Computed values

crystal  case  method  remark  static permittivity along a  static permittivity along b  static permittivity along c
B1 MgO  stress-free, space group Fm-3m, pseudocubic axes a ≤ b ≤ c, single domain at 0 K and fixed strain  r²SCAN+rVV10 with its own Born charges and ε∞  r2SCAN+rVV10 misses the rise in permittivity seen in real (Be,Mg)O films  9.19  9.19  9.19
anatase cell of 8 TiO2 units with 1 of its titanium atoms replaced by tin  (101) film at -2% biaxial strain, space group Cm, the ideal anatase cell's axes, single domain at 0 K and fixed strain  r²SCAN+rVV10 with its own Born charges and ε∞  this method missed its lab check  50.6  35.3  19.4